Calculated properties

[PBEsol ΔSCF on r²SCAN geometries] 2H-molybdenum disulphide (P6_3/mmc, No. 194), F_S, 2H polytype, at the measured lattice, charge -1, atom: Mo with 5 S at 2.34 to 2.40 Å and 1 F at 2.88 Å, 2.9 Å from the defect (remark: such values missed their lab check, which had only other elements): core-level Mo 3d binding-energy shift (relative to the perfect crystal) = -1.22 eV